Computed values

PBEsol on r2SCAN+rVV10 geometries run on Ce in place of Hf at the 180° domain wall on (010) in polar orthorhombic (Pca21) Hf0.5Zr0.5O2, with the tetragonal pattern kept and the polar layers in register, cations ordered in planes that alternate along c, charge 0, defect at (0, 0, 0) of the non-polar parent's cell, one defect per 53 Å² of wall, wall moving with oxygen staying in its cation tetrahedron (remark: not checked against measurements; the wall slides freely from some places) finished: highest overall climb for the wall to pass the defect (easier direction) = 0.393 eV, highest overall climb for the wall to pass the defect (harder direction) = 0.413 eV